Within HSE, Nb(BO3)(TeO3) (space group Pc) is found to have an average volume per atom of 15 A^3/atom.
EuCO3 (space group R-3c) was studied in r²SCAN, where its average volume per atom equals 14 A^3/atom.
RbPt₄Tl (space group Cmmm) was studied in r²SCAN, where its net magnetic moment μ equals 0.0 μB/atom.
Within GGA-PBE, KMn₂O₄ (space group C2/m) is found to have a net magnetic moment μ of 0.0 μB/atom.
Mn₂SiB₂ (space group P6₃/mmc) was studied in r²SCAN, where its largest local moment equals 1.70 μB, its μ_0M_s equals 0.00 T, its magnitude of the spin polarization at the Fermi level equals 0.0 % and its ferromagnetic stabilization energy relative to the lowest competing magnetic order equals -77 meV per magnetic atom.
CuNbW₂S₆ (space group Amm2) was studied in GGA-PBE, where its net magnetic moment μ equals 0.0 μB/atom.
Na₃AuTe (space group P4/nmm) was studied in r²SCAN, where its ΔHf equals -0.8 eV per atom.
Ba₂Ni₃O₅ (space group I4̄m2) was studied in r²SCAN, where its ΔHf equals -1.7 eV per atom.